Calculated properties

rev-vdW-DF2 gives the band of the antisymmetric deformation of CH3 bonded to Si (mixed with the umbrella of CH3 bonded to N; 6 modes per cell) at the reacting site after the step SiMe3(NMe2) → SiMe3* + NMe2* on bare (010) surface of β-Ga2O3 (A_cell = 1.4 nm²) (remark: such values missed their lab check in r2SCAN+rVV10; the product may have lower forms) a mean harmonic wavenumber weighted by IR intensity of 1414 cm-1.
LC-ωPBE-D3(BJ)/SMD//B3LYP-D4 gives the aqueous cleavage of the Si-O bond of SiF-O at a corner of the cube Si8O12, whose other corners bear H (a cluster model of SiO2) by H3PO4 (3 further explicit waters, etchant at 1 mol/L, associative path) (remark: this method missed its lab check) a relative Gibbs energy of the intermediate adduct (25 °C, separated reactants taken as zero) of 49.8 kJ mol⁻¹ and a Gibbs free energy ΔG at 25 °C of the second transition state, involving cleavage of the Si–O bond and 2 hydrogen transfers, referenced to infinitely separated reactants of 68.7 kJ mol⁻¹.
r²SCAN on r²SCAN+rVV10 geometries gives the reaction Si-O + H2S → Si-SH + H-O of one molecule with one Si-O bond in amorphous HfSiO4 (at one 1.62 Å bond picked as typical, with the attacked Si bonded to 4 O, and the leaving O to 2 Si at an angle of 138° to the bond) (remark: not checked against measurements; a learned potential made the glass; the search is unsure in glasses with a metal) a pre-reactive complex energy relative to the separated reactants (free molecule and empty glass) of 0.39 eV.
rev-vdW-DF2 predicts that the band of the Hf-N stretch of N bonded to two C and Hf (mixed with the torsion of CH3 bonded to N; the lower in wavenumber of 2 such; one mode per cell) at the reacting site after the step Hf(NMe2)4 → Hf(NMe2)3* + NMe2* on Ru(0001), with a quarter layer of O in hcp hollows (2×2) (1.0 nm² cell) (remark: the product may have lower forms) has a bond length averaged over the stretching bonds of 2.076 Å.
TASK on r²SCAN geometries predicts that α-Ga2O3 (R-3c) with Cl on 4.17% of the O sites (2.6×10²¹ cm⁻³) (periodic array of neutral dopants, at the undoped r2SCAN lattice, no spin-orbit coupling) (remark: not checked against measurements) has an electron–dopant coupling strength (RMS matrix element × cell volume, Δk = 0.86 Å⁻¹, 1.91 eV from the CB edge) of 5 eV Å³.
r2SCAN predicts that an O atom (neighbours Zn at 2.00 Å (which has 4 O), In at 2.08 Å (5 O), In at 2.23 Å (6 O), In at 2.27 Å (6 O)) in amorphous oxide with a metal composition of In:Ga:Zn = 3:2:1 (defect-free quenched configuration #7) (remark: not checked against measurements; a learned potential made the glass) has an initial-state oxygen 1s core-electron binding energy minus its mean value in the film without defects of 0.34 eV.
r²SCAN+rVV10 gives a top Hf atom (originally bonded to 6 F; already out on the surface, 6.3 Å from its lattice site) carrying 4 OH (the surface has 4 F fewer) on F-terminated m-HfO2(-111) (18.3 F nm⁻²) (rebuilt surface, 1.31 nm² simulation cell) (remark: a state is an ion pair, not a neutral adsorbed molecule; a state may be metastable; includes a rearrangement of the surface; the surface has many rebuilt forms, and lower ones may exist; the surface is metastable, as it has a lower form) a Hf Bader charge of 2.81 e, a summed ligand Bader charge of -2.67 e, an outward displacement of the Hf atom of -1.23 Å and a number of remaining Hf–surface bonds of 0.
r²SCAN-D4//ωB97X-D3(BJ) predicts that the reactant complex of the gas-phase protolysis Ir(cod)Cp + HCOOH → Ir(HCOO)(cod) + CpH (singlet; cod: 1,5-cyclooctadiene) (remark: not checked against measurements) has a 298 K enthalpy referenced to the isolated reactants of -36.7 kJ mol⁻¹.
transition-state theory on RPBE gives a single Ni adatom on Ni(111) under 3% of biaxial compression (remark: not checked against measurements) a jump rate per path along the easiest diffusion direction at 25 °C of 9.8e+10 s⁻¹.
PBE0-D3(BJ)//ωB97X-D3(BJ) predicts that the gas-phase reaction SiH3Br + H2 → SiH4 + HBr (remark: the same calculation in ωB97M-V missed its lab check on activation energies) has an enthalpy of activation at 298 K (singlet pathway, from separated reactants) of 204.8 kJ mol⁻¹.
binary-encounter-Bethe (BEB) theory on G0W0 levels//ωB97X-D3(BJ) predicts that gaseous Lu(OH)3 (name: trihydroxolutetium) (remark: not checked against measurements) has a total electron-impact ionization cross section Q_ion(12 eV) of 0.355 Å², a total electron-impact ionization cross section Q_ion(15 eV) of 1.56 Å², a total electron-impact ionization cross section Q_ion(20 eV) of 3.51 Å², a total electron-impact ionization cross section Q_ion(30 eV) of 6.11 Å², a total electron-impact ionization cross section Q_ion(50 eV) of 8.78 Å² and a total electron-impact ionization cross section Q_ion(70 eV) of 9.80 Å².
detailed balance with unit sticking on rev-vdW-DF2 predicts that the Si(CH3)3(OC(CH3)(CHC(CH3)(O)))/Pt(111) adsorption system (remark: this method missed its lab check on binding energies) has a desorption rate constant at 200 °C, log10(k/s⁻¹) of 1.2, a desorption rate constant at 300 °C, log10(k/s⁻¹) of 4.5 and a desorption rate constant at 400 °C, log10(k/s⁻¹) of 6.8.
r2SCAN gives diffusion of the pair of substitutional Ta and a vacancy on Si sites along the (112)[1-10] symmetric tilt grain boundary in C11b WSi2 (remark: not checked against measurements) a point-defect segregation energy from bulk WSi2 (negative if exothermic) of -2.84 eV.
RPBE//r²SCAN+rVV10 gives the etch step (*Ge)GeH2(OH) → *GeH + GeH(OH)(g) (GeH(OH) leaving) on Ge(111) with a single hydrogen atom chemisorbed on each first-layer germanium atom (1.25 nm² slab model) (remark: r2SCAN+rVV10 missed its lab check on desorption) a net energy change of the reaction ending in isolated products of 0.95 eV.
r2SCAN gives K on Ru's site in RuTi (space group Pm-3m) (remark: not checked against measurements) a K impurity formation energy, referenced to bulk K and bulk Ru of 7.91 eV.
r2SCAN gives an O atom (bonded to 4 Zn; 2.65 Å from the defect) at an O vacancy holding one H (charge -1; as H on metal; the missing O was bonded to 2 In and 2 Zn; nearest metals Zn at 1.5 Å, In at 1.7 Å, Zn at 2.1 Å, In at 2.5 Å and In at 3.5 Å) in amorphous oxide with a metal composition of In:Ga:Zn = 2:1:3 (remark: not checked against measurements; a learned potential made the glass; it may ionize in a larger cell; metals trap two of the electrons, and in HSE06 such forms are almost never as stable as charge +1; without the cell's charged background, about 0.2 eV higher per unit of positive charge; with the core hole its sign may differ) an initial-state oxygen 1s core-electron binding energy minus its mean value in the film without defects of -0.25 eV and an O 1s BE shift (initial state only, same atom, defective minus pristine) of -0.21 eV.
rev-vdW-DF2 predicts that CHOH on Mo(110) with 2.7 preadsorbed N(CH3)2 per nm² (lateral cell area: 1.12 nm²) has a Bader charge on the adsorbate (net) of -0.83 e, a work-function difference between the surface with and without the adsorbate of -0.09 eV and an ω_max of the adsorbate (harmonic) of 3431 cm-1.
PBEsol gives Hf0.5Zr0.5O2 (Pca2₁) doped with Ce at 12.5% of the cation sublattice (in-plane cell vectors of the polar phase's (001) plane scaled by -2% biaxial strain, own orientation of lowest energy, one special quasi-random Hf14Zr14Ce4O64 cell) (remark: not checked against measurements) a pseudocubic lattice parameter, shortest axis of 4.985 Å, a pseudocubic lattice parameter bpc, with apc ≤ bpc ≤ cpc of 5.171 Å and a longest cell edge in the pseudocubic setting of 5.302 Å.
transition-state theory on HSE06//r²SCAN+rVV10 with r²SCAN+rVV10's prefactor gives a single Si adatom on a MoTe2 monolayer (remark: the same calculation in r2SCAN+rVV10 missed its lab check on barriers; functionals disagree on its spin) a jump rate per path along the easiest diffusion direction at 25 °C of 1.9e+10 s⁻¹.
HSE06+rVV10 on r²SCAN+rVV10 geometries predicts that Ga single atom on freestanding graphene with a one-hexagon pore whose 6 edge atoms are singly passivated by F (remark: the same calculation in r2SCAN+rVV10 missed its lab check) has a ΔETS for atom permeation, referenced to the gas-phase atom of -0.30 eV and a ΔETS for passing through the sheet (ref. adatom on pristine sheet) of 0.70 eV.
r2SCAN predicts that a Zn atom (bonded to 4 O at 1.93 to 2.11 Å) in amorphous indium zinc oxide with an atomic In:Zn ratio of 5:1 (defect-free quenched configuration #5) (remark: such values missed their lab check; a learned potential made the glass) has a ⁶⁷Zn quadrupole coupling C_Q (eQV_zz/h) of 13.7 MHz and an EFG asymmetry parameter η of 0.51.
r2SCAN predicts that an added hydrogen atom in amorphous Ru70Ta30 (in one cell, at the highest saddle of the easiest endless path, with nearby atoms Ru 1.70, Ru 1.76, Ta 1.98 Å away) (remark: a learned potential made the glass) has an AIM charge of H of -0.30 e, an estimated partial volume per H atom of 3.1 Å³ and a max. host atom displacement (Ta moves most) of 0.35 Å.
PBEsol on r²SCAN geometries predicts that Sb_Si in cobalt disilicide (space group Fm-3m) (remark: not checked against measurements) has a Sb impurity formation energy, referenced to bulk Sb and bulk Si of 1.72 eV.
HSE06 predicts that Ba on Hf's site next to S on O's site in monoclinic HfO2 (space group P21/c) (charge +1, spin 1/2, on the O site with 3 Hf at a mean 2.08 Å, about C1 symmetry, nucleus: O with 3 Hf at 2.04 to 2.13 Å, 2.46 Å from the atom with the most spin) (remark: this charge is never the stable one) has a smallest-magnitude principal value of the ¹⁷O hyperfine tensor of -14.3 MHz, a ¹⁷O principal hyperfine coupling constant (middle by magnitude) of -14.4 MHz, a ¹⁷O A-tensor eigenvalue of largest magnitude of -61.2 MHz and a core spin-polarisation contribution to A_iso(¹⁷O) of 12.8 MHz.
PBEsol predicts that polar orthorhombic (Pca21) ZrO2 with Sr on 6.25% of the cation sites and W on 6.25% of the cation sites (zero pressure, single Zr28Sr2W2O64 SQS realization, uniform (no nucleation or domain walls) switching via Pbcm with through-plane O displacement past the cations) (remark: not checked against measurements) has an energy barrier for polarization reversal of 116.1 meV per formula unit, a reaction energy of polarization switching, E_final − E_initial, without dopant rearrangement of 0.1 meV per formula unit and a c-axis spontaneous polarization, half the polarization change on switching of 67.8 μC cm⁻².
r²SCAN+rVV10 on r²SCAN geometries predicts that one impact of a neutral 15 eV Ar atom on p(2×2)-reconstructed Si(100) (initially bare, buckled dimers) after an uptake of 10.2 Cl atoms nm⁻² (perpendicular impact 0.1 Å from the topmost atom (Cl), trajectory 0.10 Å from Cl at +1.0 Å relative to the top and 1.68 Å from Si at the top, substrate T = 0 K) (remark: not checked against measurements; one trajectory, not a mean) has an energy of the relaxed post-impact slab and all outgoing species at rest, relative to the initial slab plus the isolated projectile of 3.64 eV.
HSE06 band edges on the r²SCAN+rVV10 line-up gives a shorted capacitor of polar (Pca21) Hf0.5Zr0.5O2 (001) between W(110) electrodes (8 cation planes thick, ordered alloy, bcc W strained to fit the film, abrupt single-domain model, polarization counted from cubic fluorite, with Nb in place of the metal of the electrode's first plane at its top interface, polarized away from the top interface) (remark: this method missed its lab check) an electron barrier height for polarization directed away from the interface of 1.59 eV, a Φn (P pointing toward the interface) of 2.45 eV, a p-type SBH (polarization away from the interface) of 4.20 eV and a hole barrier Φh at the interface with positive bound polarization charge of 3.34 eV.
r²SCAN+rVV10 gives a surface Ti atom (bonded to 5 N, and to N of the adsorbate; 0.1 Å above the adsorbate-free surface's top heavy atom; one of 4 alike) beside the adsorbed product of the step Hf(NMe2)3* → Hf(NMe2)2* + NMe2* (earlier: Hf(NMe2)4 dissociates at its bond to NMe2) on clean TiN(100) surface (at a coverage of 0.86/nm²) (remark: the program warned about the relaxation's electronic state; the product may have lower forms) a smallest bond length d(Ti–N) of 2.05 Å, a maximum Ti–N bond length of 2.25 Å and a r(Ti_surf–N_ads) of 2.49 Å.
r2SCAN predicts that substitutional Li on the Nb site in amorphous Ni60Nb40 (arithmetic mean over sites) (remark: a learned potential made the glass) has an atoms-in-molecules (AIM) charge on Li of 0.84 e, an atomic volume of Li from Bader analysis of 3.2 Å³, an atomic magnetic moment of Li of 0 μ_B and a shortest interatomic distance from Li of 2.54 Å.
RPBE//r²SCAN+rVV10 predicts that the reaction Al* + N2H4(g) → Al(N2H4)* at a top Al atom (originally bonded to 6 F) on α-AlF3(01-12) at its sixfold-coordinated site (A = 1.92 nm² per surface cell) (remark: not checked against measurements; a state may be metastable) has an energy of reaction for ligand uptake of -1.47 eV.
r2SCAN gives O_As in zinc-blende aluminium arsenide (space group F-43m) (charge -1, Cs symmetry, local vibrational mode: the 2nd highest of 8) a proportion of the vibrational mode's kinetic energy localised on the oxygen of the defect of 0.36, a proportion of the vibrational mode's kinetic energy carried by an Al neighbour 1.85 Å away from the O of the defect (greater share of 2 such neighbours) of 0.28, a fractional contribution to the mode's kinetic energy from the smaller contributor of 2 aluminum atoms 1.85 Å from the defect's oxygen of 0.28 and an angle between ⟨100⟩ and the displacement of the defect O atom of 20 °.
RPBE predicts that the C54 TiSi2(001) / 7 atomic planes of N-terminated rock-salt TaN(111) / C54 TiSi2(001) junction (layers given bottom to top with 3, 7 and 3 surface cells, strained no more than 0.4%, close-packed directions each rotated from the preceding crystal's by 18° then 18°, cell chosen with a < b < c) (remark: the same calculation in r2SCAN missed its lab check; an idealized interface; a layer is distorted or partly rebuilt; counted to the lower form of the bare face) has a W_adh (lower TiSi2/TaN interface) of 1.33 J/m^2 and a work of adhesion between TaN and upper TiSi2 of 1.34 J/m^2.